Computed values

| compound | case | theory | remark | result |
|---|---|---|---|---|
| isolated neutral Rb–Mo atom pair | lowest-lying electronic state obtained | scalar-relativistic r2SCAN | the basis may hold a barely bound electron too tightly | highest occupied molecular orbital energy at a separation of 0.35 Å -1.00 eV |
| (101)-oriented alpha-cristobalite SiO2 with a silanol number of 4.9 OH/nm2 (all single silanols) | reaction O-H* + SiMe3(NHSiMe3) → O-SiMe2(NHSiMe3)* + CH4 (first ligand exchange), slab area 1.63 nm² per cell | r2SCAN+rVV10 | - | slab HOMO energy vs. vacuum before reaction -8.31 eV; pre-reaction slab LUMO (vs. vacuum) -1.60 eV; change in the slab's outward dipole per supercell on going from the initial surface to the saddle point 0.60 e Å |